{"compound": "KBaNpO4", "space_group": "I4mm", "method": "r2SCAN meta-GGA", "energy above the hull (EAH) [meV per atom]": 0.0, "cohesive energy per atom [eV atom⁻¹]": 5.67, "calculated density [g/cm^3]": 6.22, "ΔE_f with SOC [eV atom⁻¹]": -3.030}